First-principles data

Task: estimate the rev-vdW-DF2//r2SCAN+rVV10 result for the reaction O-[C4H12NSi]* + HfCp(NMe2)3 → O-Hf(C5H5)(NMe2)2* + [C4H12NSi]NMe2 (HfCp(NMe2)3 = (cyclopentadienyl)tris(dimethylamido)hafnium) at a full inhibitor layer of bis(dimethylamino)dimethylsilane (bound by SiMe2(NMe2)2 + H* → SiC4H12N* + C2H7N; 2.1 per nm²) on amorphous SiO2 with 4.1 OH per nm² (1.45 nm² cell) (remark: not checked against measurements; an unconfirmed saddle; one patch of a glass that a learned potential made; the slab has a lower form).
Answer: TS energy relative to separated reactants 1.66 eV and ΔE‡ (from the adsorbed state) 2.39 eV

Q: What does PBEsol (partly with r2SCAN force constants) + T-matrix and Boltzmann transport give for B at the Al position (B_Al) in AlAs (1 × 10²⁰ neutral defects per cubic centimeter) (remark: the same calculation in r2SCAN missed its lab check)?
A: The phonon thermal conductivity at 300 K with the defect's mass mismatch but unchanged force constants is 66.1 W/m·K and the phonon thermal conductivity at 300 K with defect-induced force-constant changes but no mass difference is 46.3 W/m·K.

Q: What does r2SCAN give for an O atom (bonded to 1 In and 2 Zn; 2.84 Å from the defect) at interstitial H (charge -1; as H on metal; nearest metals Zn at 1.7 Å, In at 1.9 Å, In at 3.4 Å, Zn at 3.5 Å and Ga at 3.5 Å) in reduced-density amorphous InGaZnO₄ (ρ = 4.75 g cm⁻³) (remark: such values missed their lab check; a learned potential made the glass; usually not the lowest form at this charge; includes a lasting rearrangement of the glass)?
A: The nuclear quadrupole coupling constant C_Q of ¹⁷O is 4.21 MHz and the quadrupolar asymmetry parameter ηQ is 0.33.

Task: estimate the HSE06 result for polar orthorhombic (Pca21) ZrO2 with Ba on 6.25% of the cation sites and W on 6.25% of the cation sites (stress-free, one quasi-random Zr28Ba2W2O64 cell) (remark: not checked against measurements; the polar phase is strongly distorted).
Answer: ε∞ (mean) 4.67

Q: What does binary-encounter-Bethe (BEB) theory on Hartree-Fock orbitals with an ωB97M-V threshold give for gaseous MnCl(CO) (name: carbonylchloromanganese) (remark: not checked against measurements; Hartree-Fock's electronic state may differ from DFT's)?
A: The total electron-impact ionization cross section at 8 eV is 0.0312 Å², the total electron-impact ionization cross section at 10 eV is 0.237 Å², the total electron-impact ionization cross section at 12 eV is 0.425 Å², the total electron-impact ionization cross section at 15 eV is 1.33 Å², the total electron-impact ionization cross section at 20 eV is 3.15 Å² and the total electron-impact ionization cross section at 30 eV is 5.88 Å².

Q: What does HSE06 on r2SCAN geometries give for a Ga atom (bonded to 5 O at 1.85 to 2.24 Å) in a-In–Ga–Zn–O with cation ratio In:Ga:Zn = 1:3:2 (defect-free quenched configuration #2) (remark: such values missed their lab check; a learned potential made the glass)?
A: The nuclear quadrupole coupling constant C_Q of ⁷¹Ga is -17.1 MHz.

Q: What does ωB97M-V/SMD//B3LYP-D4 with 12 explicit outer waters give for the reaction of [TaO(OH)₃(H₂O)₂] with H₂PO₂⁻ and H⁺ in water to give [Ta(H₂PO₂)(OH)₄(H₂O)] and H₂O (ligand, in any protonation state: hypophosphite) (remark: not checked against measurements, and ωB97M-V/SMD's mean absolute error on binding constants is 1.8 log units)?
A: The decimal logarithm of the equilibrium constant K at 25 °C is 6.6 and the standard reaction Gibbs energy at 25 °C is -37.7 kJ mol⁻¹.

Task: estimate the PBEsol + Landauer transport result for Mn at the Σ11 (332)[1-10] symmetric tilt grain boundary in fcc Cu (substituting for Cu, 3.34 solute atoms per nm²) (remark: the same calculation in r2SCAN missed its lab check on pure metals' clean boundaries; the functionals differ widely on the added resistance; what a magnetic solute adds depends strongly on the functional; may not be converged).
Answer: RA_↑ 0.415 fΩ m² and spin-down specific resistance 0.708 fΩ m²

Task: estimate the CCSD(T)//ωB97X-D3(BJ) result for SbCl⁺ formation from gas-phase SbHCl (e⁻ + SbHCl → SbCl⁺ + H + 2e⁻) (remark: not checked against measurements).
Answer: Eth (thermochemical, 0 K) 10.86 eV

Task: estimate the PBE0-D3(BJ) result for gaseous TaO(NEt2)3.
Answer: dipole moment of the molecule, μ 3.52 D, HOMO eigenvalue -5.85 eV, calculated HOMO-LUMO separation 5.55 eV, zero-point energy (ZPE) 1101.6 kJ mol⁻¹, standard absolute molar entropy, 298 K 689 J/(mol K) and harmonic wavenumber of the strongest infrared band 2981 cm^-1

Q: What does r2SCAN on r2SCAN+rVV10 geometries give for reacted MeSO3H (split into CH3O3S (on Hf) and H (on O)) on a-HfO₂ (6.7 OH/nm²) (0.84 nm⁻² coverage) (remark: one small patch, and a learned potential made the glass; other products may be lower)?
A: The E_vac(with adsorbate) − E_vac(without adsorbate) is -0.18 eV.

Task: estimate the r2SCAN on r2SCAN+rVV10 geometries result for Y on the Hf sublattice at the 180° domain boundary on (010) in polar orthorhombic Hf₀.₅Zr₀.₅O₂ (Pca2_1, No. 29) (with the tetragonal pattern kept and the polar layers in register, cations ordered in planes that alternate along c, at -2% biaxial strain across the polar axis, charge -1, defect at (0, 0, 0) of the non-polar parent's cell, one defect per 53 Å² of wall) (remark: not checked against measurements; the periodic cell distorts the wall's potential step; a lower state, in which the wall leaves or distant rows reverse, isn't counted; uncorrected for its images' field, which can attract the wall).
Answer: binding energy between defect and domain wall, Eb > 0 for attraction 0.333 eV

Q: What does r2SCAN + spin-orbit coupling give for β-SrSi₂ (after r2SCAN structural relaxation)?
A: The vF (Fermi-surface average) is 6.58 ×10⁵ m/s.

Task: estimate the B3LYP-D4/C-PCM result for the fourth intermediate in the aqueous cleavage of the Si-N bond of Si(NHSiH3)F2-NHSiH3 (a cluster model of silicon nitride) by HF2⁻ (3 further explicit waters, etchant at 1 mol/L, associative path; at this point: adduct).
Answer: length of the Si–N bond to the leaving group 1.990 Å

Task: estimate the r2SCAN result for Pca2₁ HfO₂ with 6.25% Si on the cation sites (film constrained in plane to the (111) net of the polar phase, biaxially strained by -2%, own lowest-energy orientation, alloy modeled by one Hf₃₀Si₂O₆₄ SQS) (remark: not checked against measurements).
Answer: smallest pseudocubic lattice constant 4.963 Å, intermediate edge length of the pseudocubic cell 5.002 Å and longest pseudocubic lattice constant 5.279 Å

Q: What does RPBE//r2SCAN+rVV10 give for the etch step *ReF + *F → ReF2(g) (the Re is an adatom, and takes F from the terrace) on F-covered Re(0001) (3.8 F atoms per nm² on the terrace) (1.05 nm² surface cell) (remark: not checked against measurements)?
A: The activation energy Ea is 0.41 eV and the reverse activation barrier relative to the adsorbed products is 0.78 eV.

Task: estimate the r2SCAN ΔSCF on r2SCAN+rVV10 geometries result for a C atom (in CH3In; bonded to 3 H and In) of reacted InMe3 (split into CH3In (on Rh) and 2 × CH3 (on Rh)) on bare Rh(111) (coverage 1.01 per nm²) (remark: its lab check passed, but had no case like this; other products may be lower; a charge-transfer final state, so the main line may lie higher).
Answer: binding energy Eb of the carbon 1s level with respect to the Fermi energy after calibration to one experimental line 283.72 eV

Q: What does PBEsol on HSE06 geometries give for the Si-vacancy pair (Si_Ga–V_Ga) in GaN (charge -1, spin 1/2, about C1 symmetry, nucleus: Ga with 4 N at 1.92 to 1.95 Å, 1.93 Å from the atom with the most spin) (remark: the isotropic part lacks core polarization)?
A: The Fermi contact term for ⁶⁹Ga is -71.6 MHz and the b(⁶⁹Ga) (axial hf term, A∥ = a + 2b) is 3.08 MHz.

Task: estimate the HSE06 on r2SCAN+rVV10 geometries result for a free-standing Hf₀.₅Zr₀.₅O₂ slab (parent phase: polar orthorhombic Pca21, orientation: (110), cation layers: 8) (clean slab, biaxial strain of +3%, polar axis along c, alternating Hf/Zr layers) (remark: not checked against measurements; the k-mesh can miss a band edge).
Answer: electron affinity E_vac − EC (bulk EC, avg. of both faces) 1.21 eV

Task: estimate the RPBE//rev-vdW-DF2 result for the reaction Ni(CH2CHCH2)* → Ni* + CH2CHCH2* on Si-terminated NiSi2(111) (remark: the saddle is mainly another motion than the bond's breaking).
Answer: Ea from the adsorbed reactant 0.82 eV

Task: estimate the LAK + Boltzmann transport with a constant mean free path result for α-Tl (after r2SCAN structural relaxation) (remark: the same calculation in r2SCAN missed its lab check).
Answer: Hall carrier density at 295 K from the absolute value of the average Hall coefficient 7.26 ×10²² cm⁻³ and carrier Hall mobility normalised to a mean free path of 1 nm at 295 K 0.750 cm²/Vs

Q: What does r2SCAN ΔSCF on r2SCAN+rVV10 geometries give for an O atom (bonded to H and C; accepting an H bond from N, donating an H bond to O) of intact adsorbed hexafluoroacetylacetone (enol) on β-Si₃N₄(0001) surface with 6.0 NH₂ and 6.0 NH groups per nm² (0.67 nm⁻² coverage) (remark: not checked against measurements; at best metastable, as a reacted form is lower)?
A: The core-level O 1s binding-energy shift (relative to O bonded to H and C in gaseous Hhfac) is -4.41 eV, the initial-state part of the O 1s shift (relative to O bonded to H and C in gaseous Hhfac) is -3.49 eV and the final-state (screening) part of the O 1s shift (relative to O bonded to H and C in gaseous Hhfac) is -0.92 eV.

Task: estimate the PBEsol ΔSCF on r2SCAN+rVV10 geometries result for a surface Ru atom (bonded to 9 Ru, and to N of the adsorbate; 0.1 Å above the adsorbate-free surface's top heavy atom) beside intact adsorbed tBuNH2 on bare Ru(0001) (coverage 0.99 per nm²) (remark: its lab check passed, but had no case like this).
Answer: binding energy Eb of the ruthenium 3d5/2 level with respect to the Fermi energy after calibration to one experimental line 279.84 eV and Ru 3d5/2 chemical shift referenced to the substrate's own Ru 3d5/2 line -0.15 eV

Q: What does B2GP-PLYP-D3(BJ)//ωB97X-D3(BJ) give for the gas-phase dissociation GaCl3(AsH3) → GaCl2(AsH3) + Cl (remark: not checked against measurements)?
A: The D_0 is 4.33 eV.